Calculated properties

crystal	symmetry	theory	elastic constant C44 [GPa]	Hill-averaged Poisson ratio
SnGeSb	No. 164	PET-MAD-S 1.6 (machine-learned potential)	0.57	0.354